First-principles data

According to r2SCAN ΔSCF on r2SCAN+rVV10 geometries, a C atom (in C4H11N; bonded to 3 C and N) of reacted tBuNH2 (bonded to the surface, from which Cl came loose) on Si(100)-(2×1), with one Cl on each dimer atom (coverage 0.85 per nm²) (remark: not checked against measurements; other products may be lower) has a core-level C 1s binding-energy shift (relative to C bonded to N and 3 C in gaseous tBuNH2) of 0.60 eV, an initial-state part of the C 1s shift (relative to C bonded to N and 3 C in gaseous tBuNH2) of 2.26 eV and a final-state (screening) part of the C 1s shift (relative to C bonded to N and 3 C in gaseous tBuNH2) of -1.66 eV.